DFT results

Formula & Space group & Case & Theory & Remark & Result \\
\hline
trigonal Zr₂TaSiC₄ & P3m1 & pressure: 4.5 GPa & r²SCAN & - & lowest optical phonon at the zone centre (negative if imaginary) 68.04 cm⁻¹ \\
In4GaNAs4 & I-4 & - & PET-OMAD-S (machine-learned potential) & - & energy of formation -0.14 eV/atom \\
tetragonal GaMg₂AgS₄ & I4̄2m & - & SevenNet-0 (machine-learned potential) & - & energy of formation -0.96 eV/atom \\
W2PtNi & Pmm2 & - & MACE-MPA-0 (machine-learned potential) & - & lowest optical phonon at the zone centre (negative if imaginary) 63.56 cm⁻¹ \\
YZnSbS & R-3m & - & r²SCAN+D3(BJ) & - & lowest optical phonon at the zone centre (negative if imaginary) 35.54 cm⁻¹ \\
IrC & P63/mmc & - & rMS-RPBEl & - & volume 10.0 Å³/atom \\
monoclinic Zn₂K₂STe₂ & C2/m & - & PBEsol & - & mean electronic relative permittivity 5.994; long-wavelength refractive index (mean over directions) 2.448 \\
Pb2SSe & C2/m & -2% biaxial strain in the (001) plane & r²SCAN & - & lattice constant a 13.97 Å; lattice constant b 4.210 Å; lattice constant c 7.572 Å; density 7.980 g/cm³; mean distance to the nearest neighbour 2.986 Å; shortest distance from S to its first shell of neighbours 2.960 Å \\
SrHgSn & P63mc & -2% uniaxial strain along [0001] & PET-MAD-S 1.6 (machine-learned potential) & - & lowest optical phonon at the zone centre (negative if imaginary) 56.42 cm⁻¹ \\
orthorhombic ordered Hg₀.₅Zn₀.₅S₀.₅Te₀.₅ & I2₁2₁2₁ & +0.75% axial strain in the [001] direction & LDA & - & energy relative to the unstrained cell 0.166 meV/atom; uniaxial stress, positive in tension 0.278 GPa \\
chalcopyrite zinc germanium arsenide & - & (001) biaxial strain, ε = +3.6% & PET-OMAD-S (machine-learned potential) & - & energy relative to the unstrained cell 16.81 meV/atom; mean in-plane stress, positive in tension 3.044 GPa \\
trigonal Bi₂In₅Cs & P3m1 & - & HSE06 & - & calculated band gap 0.00 eV \\
tetragonal Al₂VTi & I4/mmm & - & PBEsol & - & bulk modulus 136 GPa \\
orthorhombic ordered ZnSe₀.₂₅Te₀.₇₅ & Amm2 & - & PET-OMAD-S (machine-learned potential) & - & shear modulus (Hill average) 23.41 GPa; Young's modulus (Hill average) 60.96 GPa; Poisson's ratio (Hill average) 0.302; longitudinal speed of sound in a polycrystal 3.823 km/s; transverse speed of sound in a polycrystal 2.035 km/s; elastic Debye temperature 226.9 K \\
Si3Ge2Sn & P3m1 & -1.6% uniaxial strain along [0001] & GFN1-xTB (tight binding) & - & energy relative to the unstrained cell 2.331 meV/atom; uniaxial stress, positive in tension -1.890 GPa \\
trigonal PtHf₄S₆Se₄ & P3m1 & - & optB88-vdW & - & calculated band gap 0.42 eV \\
monoclinic In₂AgS₃I & Cm & - & TASK & doubtful & hole mass (harmonic mean over directions) 1.438 m_e \\
trigonal Hg₂MgO₃ & P3̄m1 & - & r²SCAN & - & density of states within about 0.2 eV of the Fermi level 0.200 states/eV per atom \\
rhombohedral vanadium diselenide & R3m & - & BEEF-vdW & - & volume 22.3 Å³/atom \\
MAX-phase V₂CGe & - & pressure: 6 GPa & MS-B86bl & - & density of states within about 0.2 eV of the Fermi level 0.559 states/eV per atom \\
monoclinic CsHF & C2/m & pressure: 1.5 GPa & HSE06+BSE & - & binding energy of the lowest direct exciton 1.192 eV; refractive index at 589 nm with excitons 1.610 \\
trigonal Pd₂MgCaSi₂ & P3̄m1 & - & PET-OMAD-S (machine-learned potential) & - & shear modulus (Hill average) 46.57 GPa; Young's modulus (Hill average) 118.4 GPa; elastic constant C11 194.5 GPa; elastic constant C12 73.62 GPa; elastic constant C13 39.55 GPa; elastic constant C33 117.8 GPa \\
orthorhombic Co₆RhPd₃ & Amm2 & - & PBEsol & - & volume 12.1 Å³/atom \\
trigonal Mn₂PbO₆ & P3̄1m & - & PBEsol & not the ground state; without LO-TO splitting & top optical phonon 627 cm-1 \\
monoclinic chlorine monofluoride & P2₁/c & - & HSE06+D3 & - & lowest optical phonon at the zone centre (negative if imaginary) 31.89 cm⁻¹ \\
Ga4NAs3 & Amm2 & - & PBEsol & without LO-TO splitting & top optical phonon 479 cm-1 \\
tetragonal ordered Cs₀.₅K₀.₅HI₂ & I422 & - & PBEsol & - & elastic Debye temperature 98.17 K \\
cubic FeRuTiGe & F4̄3m & +3% [001] uniaxial strain, lateral dimensions fixed & PET-OMat-S (machine-learned potential) & - & energy relative to the unstrained cell 13.01 meV/atom; uniaxial stress, positive in tension 10.23 GPa \\
GeSi3C4 & P-4m2 & - & HISS & - & calculated band gap 2.74 eV \\
tetragonal Hg₃La₂Ba & P4/mmm & fixed CaLa₂Hg₃ cell & r²SCAN & without LO-TO splitting & top optical phonon 104 cm-1 \\
rhombohedral ordered Ge₀.₂₅Si₀.₇₅ & R3̄ & (0001) biaxial strain, ε = +0.5% & r²SCAN & - & strain normal to the (0001) plane -0.198 % \\
cubic Zn₂ZrSc & Fm3̄m & - & HSE06 & without LO-TO splitting & top optical phonon 231 cm-1 \\